Calculated properties

compound  case  method  Os 5d weight in the excess-electron MO of the relaxed anion [%]  Os 6s weight in the excess-electron MO of the relaxed anion [%]  root-mean-square radius of the excess electron's orbital at the optimized anion geometry [Å]
gaseous Os(OH)4  name: tetrahydroxoosmium  ωB97M-V//ωB97X-D3(BJ)  72  26  1.4